Calculated properties

tetragonal C4H12AuN (#129)
functional: r2SCAN+rVV10
field gradient Vzz (Au): -0.23 ×10²¹ V/m²
field gradient's asymmetry (Au): 0.00

monoclinic ZrGe2O6 (#15), antimony dopant on a germanium site, in the growth regime where the defect forms most readily
functional: r2SCAN with HSE06 band edges
formation energy with Fermi level at valence band top (charge +1): -1.96 eV
formation energy with Fermi level at valence band top (charge 0): 1.94 eV
formation energy with Fermi level at valence band top (charge -1): 4.86 eV

tetragonal Co-Ni-Rh-Pt compound CoNiRhPt (#119)
functional: r²SCAN
field gradient Vzz (Pt): 6.93 ×10²¹ V/m²
field gradient's asymmetry (Pt): 0.00

triclinic MnP2O7 (#2)
functional: r2SCAN+SOC
orbital moments (spins along [0.13 1 0.35], Mn): -0.017 μB
orbital moments (spins along [1 −0.09 0.03], Mn): -0.017 μB

RbO(001)/bismuth oxyselenide (103) stack
functional: r2SCAN+rVV10 with HSE06 band edges
conduction offset (film less substrate): 3.33 eV

VPd2Pt (P21/m)
functional: r2SCAN+SOC
magnetic anisotropy constant: 0.92 MJ/m³
magnetic anisotropy energy: 0.34 meV per magnetic atom

Ti2Co3In (P4/mmm)
functional: r2SCAN+SOC
magnetic anisotropy constant: -0.45 MJ/m³
magnetic anisotropy energy: -0.078 meV per magnetic atom

Ga3PO7(11-20) with an indium(001) overlayer
functional: r2SCAN+rVV10
interface dipole: -0.78 eV

Ni3Pt (Pnma)
functional: r2SCAN+SOC
orbital moments (spins along c, Pt): 0.074 μB
orbital moments (spins along b, Pt): 0.068 μB

La2CoPd (Amm2)
functional: r²SCAN
mean spins by Hirshfeld partitioning (Co): 1.27 μB

hexagonal Sc-Mg-Pd-Pt compound Sc3Mg3Pd2Pt (#189)
functional: r²SCAN
field gradient Vzz (Pt): 13.5 ×10²¹ V/m²
field gradient's asymmetry (Pt): 0.00

Ti2Ni2IrPtGa2 (Pm)
functional: r²SCAN
formation energy: -0.71 eV per atom

orthorhombic barium aluminum silicide BaAl2Si2 (#63), valence-band holes
functional: r2SCAN+SOC
remark: The undoped crystal's own electrons and holes change the coefficient by 10 μV/K or more up to 10²¹ per cm³ at 300 K, up to 10²¹ at 600 K and up to 10²¹ at 900 K, and the second set's often at heavier doping and lower temperature too. Those values, of which some even have their sign reversed, hang on the overlap, and on giving electrons and holes the same relaxation time. r2SCAN can close a real gap
Seebeck coefficient at 600 K (doping 1e+20 per cm³): -5 μV/K
Seebeck coefficient at 600 K (doping 1e+21 per cm³): 9 μV/K

orthorhombic cadmium zinc oxide CdZn3O4 (#31), fluorine dopant on an oxygen site, Wyckoff site 2a, (x, y, z) = (0, 0.8, 0.13), atomic chemical potentials minimizing the defect formation energy
functional: r2SCAN with HSE06 band edges
remark: further charges may be stable
formation energy with Fermi level at valence band top (charge 0): 0.35 eV

monoclinic Fe-Pd-Au compound Fe3Pd6Au (#11)
functional: r²SCAN
field gradient Vzz (Au): 5.21 ×10²¹ V/m²
field gradient's asymmetry (Au): 0.03
quadrupole coupling size (Au): 69.0 MHz
highest NQR line (Au): 34.5 MHz

tetragonal La-Y-Au-Zn compound LaYAuZn (#99)
functional: r²SCAN
field gradient Vzz (Au): -10.3 ×10²¹ V/m²
field gradient's asymmetry (Au): 0.00
quadrupole coupling size (Au): 137 MHz
highest NQR line (Au): 68.4 MHz

monoclinic ScAs3O9 (#9)
functional: r²SCAN
rms displacement along one axis at 298 K (Sc): 0.087 Å
rms displacement along one axis at 298 K (As): 0.087 Å
rms displacement along one axis at 298 K (O): 0.120 Å

tetragonal Sc-Zr-Au-In compound ScZrAuIn (#99)
functional: r²SCAN
field gradient Vzz (Au): -17.9 ×10²¹ V/m²
field gradient's asymmetry (Au): 0.00
quadrupole coupling size (Au): 237 MHz
highest NQR line (Au): 118 MHz

hexagonal Ti-In-Ga compound Ti6InGa (#187)
functional: r²SCAN
Curie Weiss temperature: -437 K

monoclinic barium bismuth oxide BaBi2O4 (#12), lanthanum dopant on a barium site, in the growth regime where the defect forms most readily
functional: r2SCAN+rVV10 with HSE06 band edges
remark: further charges may be stable
formation energy with Fermi level in mid gap: -0.23 eV

Rb2Ag2UTe4 (C2/m)
functional: r2SCAN+rVV10
electrons per atom (filled shells, Rb 4p): 6.0
band centre from the valence band top (filled shells, Rb 4p): -11.66 eV
electrons per atom (filled shells, Ag 4d): 9.9
band centre from the valence band top (filled shells, Ag 4d): -4.25 eV
electrons per atom (filled shells, U 6d): 2.4
electrons per atom (filled shells, U 5f): 3.0

tetragonal Cs2MnICl6 (#139)
functional: r2SCAN+U+rVV10 shifted to the HSE06 gap
refractive index at 589 nm: 1.57
direct absorption at 589 nm: 31 per μm

trigonal Fe-Zn-Al compound Fe7ZnAl4 (#164)
functional: r²SCAN
spin polarisation at Fermi level: -27 %

triclinic Cs2Hg3Ge2S8 (#2), valence-band holes
functional: r2SCAN+SOC
highest power factor over relaxation time (900 K): 19 ×10¹⁰ W/(m K² s)

orthorhombic Sc-Mn-Pd-Pt compound ScMnPdPt (#47)
functional: r2SCAN+SOC
orbital moments (spins along a, Mn): 0.018 μB
orbital moments (spins along b, Mn): 0.015 μB

trigonal cadmium zinc sulfide CdZn4S5 (#156), valence-band holes
functional: r2SCAN+SOC
Seebeck coefficient at 300 K (doping 1e+18 per cm³): 512 μV/K
Seebeck coefficient at 300 K (doping 1e+19 per cm³): 318 μV/K
Seebeck coefficient at 300 K (doping 1e+20 per cm³): 136 μV/K
Seebeck coefficient at 300 K (doping 1e+21 per cm³): 34 μV/K

orthorhombic NaMnAsO4 (#62)
functional: r2SCAN+SOC
orbital moments (spins along a, Mn): 0.001 μB
orbital moments (spins along c, Mn): 0.002 μB

AgCu2AsS4 (I-42m), interstitial H
functional: HSE06
transition level above valence band (+1/-1): 0.61 eV
transition level below conduction band (+1/-1): 0.59 eV

tetragonal Ca4BiSbS (#107), conduction-band electrons
functional: HSE06+SOC
Seebeck coefficient at 300 K (doping 1e+18 per cm³): -379 μV/K
Seebeck coefficient at 300 K (doping 1e+19 per cm³): -196 μV/K
Seebeck coefficient at 300 K (doping 1e+20 per cm³): -84 μV/K
Seebeck coefficient at 300 K (doping 1e+21 per cm³): -42 μV/K

Sn2SiSe4 (Cm)
functional: r2SCAN+rVV10 shifted to the HSE06 gap
direct absorption at 589 nm: 26 per μm

baghdadite (Ca3ZrSi2O9), niobium dopant on a zirconium site
functional: r2SCAN with HSE06 band edges
transition level above valence band (+1/0): 4.14 eV
transition level below conduction band (+1/0): 2.20 eV
transition level above valence band (0/-1): 5.29 eV
transition level below conduction band (0/-1): 1.04 eV
transition level above valence band (-1/-2): 6.17 eV
transition level below conduction band (-1/-2): 0.17 eV

cubic Mg4P6N12S (#217), evaluated at temperature T = 600 K
functional: r²SCAN
four phonon percent of heat carrying phonons scattering: 6
tunnelling percent of conductivity: 4